First-principles data

Calculations on the (011) surface of antipolar orthorhombic (Pbca) ZrO2 (long axis a, with water at a chemical potential of -1.5 eV from a free molecule's energy at 0 K, lowest termination found) with r2SCAN+rVV10 (remark: not checked against measurements) yield a water coverage of 4.1 H2O per nm².